First-principles data

Crystal & Symmetry & Theory & Frequency of the lowest Γ-point optical mode (negative values denote imaginary frequencies) [cm^-1] & Average ε_∞ & Zero-frequency electronic refractive index (directional average) \\
\hline
BaMg5P4 & P-3m1 & PBEsol & 75.13 & 9.190 & 3.031 \\